DFT results

[RPBE] substitutional Mg on Co sites at the Σ11 (113)[1-10] symmetric tilt grain boundary of fluorite-type CoSi2, one solute atom per 0.94 nm² (remark: not checked against measurements): segregation energy from its most stable form, off the lattice sites beside an empty Co site, in bulk CoSi2 (negative if bound) (most stable site) = -2.22 eV
[r2SCAN+rVV10] Ti_Co at the CoSi2(111) (Si-terminated)/bilayer-graphene coincidence interface, substituting for Co 1.7 Å from the interface plane, one solute atom per 1.10 nm², matched at 3:7 surface cells, rotated by 10.9°, graphene strained by 0.1% and 0.1% (remark: not checked against measurements; an idealized interface, with no sites tried inside the graphene; a lower, rearranged form isn't counted): segregation energy from its most stable form, off the lattice sites beside an empty Co site, in bulk CoSi2 (negative if bound) = -0.25 eV